DFT results

NaFe3(SO4)2(OH)6 (C2, No. 5), point defect v_S^{0}, S-rich
functional: r²SCAN+U
E_f (unrelaxed): 14.82 eV
Δμ_tot: 0.0 Bohr magnetons

BaHf(PO4)2 (C2/m), Ba vacancy, in the growth that favours it most
functional: r²SCAN with HSE06 band edges
defect formation enthalpy with the Fermi energy at midgap: -0.03 eV